Computed values

With rev-vdW-DF2//r²SCAN+rVV10, we obtain for an inhibitor layer of benzoic acid (bound by PhCOOH → C7H5O2* + ½ H2) on clean tungsten (110) surface (1.48 nm² periodic slab model) (remark: r2SCAN+rVV10 missed its lab check on layers' densities and losses) a θ_sat, until sites run out or further molecules gain over 2.0 eV less than the first of 2.0 molecules per nm².
With optB88-vdW//r²SCAN+rVV10, we obtain for an inhibitor layer of butanethiol (bound by BuSH → C4H9S* + H*, opening a bond of the surface) on dried a-SiO2 with strained, exposed Si sites and 1.4 free OH/nm² (1.45 nm² periodic slab model) (remark: r2SCAN+rVV10 missed its lab check on layers' densities and losses; one more molecule would fit; one patch of a glass that a learned potential made; sensitive to the site; the slab has a lower form) a θ_sat, until sites run out or further molecules gain over 1.3 eV less than the first of 0.7 molecules per nm².
Calculations on an inhibitor layer of N,N-dimethylaniline (bound by PhNMe2 → C8H10N* + ½ H2) on clean copper (111) surface (1.48 nm² periodic slab model) with RPBE//r²SCAN+rVV10 (remark: r2SCAN+rVV10 missed its lab check on layers' densities and losses; the full layer is unfavourable at 200 °C and 100 Pa; this layer may not form) yield a θ_sat, until sites run out or further molecules gain over 0.5 eV less than the first of 2.7 molecules per nm².
Calculations on an inhibitor layer of methoxytrimethylsilane (bound by SiMe3(OMe) + H* → SiC3H9* + CH4O) on amorphous Al2O3 with 7.2 OH per nm² (1.11 nm² cell) with HSE06-D3(BJ)//r²SCAN+rVV10 (remark: r2SCAN+rVV10 missed its lab check on layers' densities and losses; one patch of a glass that a learned potential made; sensitive to the site; the slab has a lower form; this layer may not form) yield a θ_sat, until sites run out or further molecules gain over 0.5 eV less than the first of 2.7 molecules per nm².
Calculations on an inhibitor layer of chlorotrimethylsilane (bound by SiMe3Cl + H* → SiC3H9* + HCl) on a-HfO2 with an OH site density of 6.7 sites/nm² (1.19 nm² periodic slab model) with r²SCAN+rVV10 (remark: this method missed its lab check on layers' densities and losses; one patch of a glass that a learned potential made) yield a θ_sat, until sites run out or further molecules gain over 0.5 eV less than the first of 2.5 molecules per nm².
Calculations on an inhibitor layer of butanethiol (bound by BuSH → C4H9S* + ½ H2) on clean molybdenum (110) surface (1.54 nm² periodic slab model) with rev-vdW-DF2//r²SCAN+rVV10 (remark: r2SCAN+rVV10 missed its lab check on layers' densities and losses) yield a θ_sat, until sites run out or further molecules gain over 2.0 eV less than the first of 5.9 molecules per nm².
With optB88-vdW//r²SCAN+rVV10, we obtain for an inhibitor layer of CF3COOH (bound by CF3COOH → C2O2F3* + ½ H2) on clean TiN (100) facet (1.78 nm² periodic slab model) (remark: r2SCAN+rVV10 missed its lab check on layers' densities and losses) a θ_sat, until sites run out or further molecules gain over 2.0 eV less than the first of 5.6 molecules per nm².
With ωB97M-V//r²SCAN+rVV10, we obtain for an inhibitor layer of butylphosphonic acid (bound by BuPO3H2 + OH* → PC4H10O3* + H2O) on native oxide of molybdenum, modeled as amorphous MoO3 with 4.1 OH per nm² (1.46 nm² periodic slab model) (remark: r2SCAN+rVV10 missed its lab check on layers' densities and losses; one patch of a glass that a learned potential made; sensitive to the site; some protons have moved) a θ_sat, until sites run out or further molecules gain over 0.5 eV less than the first of 3.4 molecules per nm².
With RPBE//r²SCAN+rVV10, we obtain for an inhibitor layer of butylamine (bound by BuNH2 → C4H10N* + ½ H2) on clean ruthenium (0001) surface (1.57 nm² periodic slab model) (remark: r2SCAN+rVV10 missed its lab check on layers' densities and losses) a θ_sat, until sites run out or further molecules gain over 1.1 eV less than the first of 2.5 molecules per nm².
Calculations on an inhibitor layer of benzoic acid (bound by PhCOOH + NH2* → C7H5O2* + NH3) on amorphous Si3N4 with surface densities of 4.3 NH2 and 4.3 NH per nm² (1.16 nm² periodic slab model) with HSE06-D3(BJ)//r²SCAN+rVV10 (remark: r2SCAN+rVV10 missed its lab check on layers' densities and losses; one patch of a glass that a learned potential made; the slab has a lower form) yield a θ_sat, until sites run out or further molecules gain over 0.6 eV less than the first of 4.3 molecules per nm².
Calculations on an inhibitor layer of trimethoxy(propyl)silane (bound by Si(nPr)(OMe)3 + H* → SiC5H13O2* + CH4O) on Cu2O(100) surface bearing 5.6 bridging OH groups per nm², representing the native oxide of copper (1.43 nm² periodic slab model) with HSE06-D3(BJ)//r²SCAN+rVV10 (remark: r2SCAN+rVV10 missed its lab check on layers' densities and losses; this layer may not form) yield a θ_sat, until sites run out or further molecules gain over 0.5 eV less than the first of 2.1 molecules per nm².
Calculations on an inhibitor layer of acetic acid (bound by AcOH + OH* → C2H3O2* + H2O) on a-Ta2O5 with an OH site density of 4.7 sites/nm² (1.27 nm² periodic slab model) with r²SCAN+rVV10 (remark: this method missed its lab check on layers' densities and losses; one patch of a glass that a learned potential made; the slab has a lower form) yield a θ_sat, until sites run out or further molecules gain over 0.9 eV less than the first of 3.9 molecules per nm².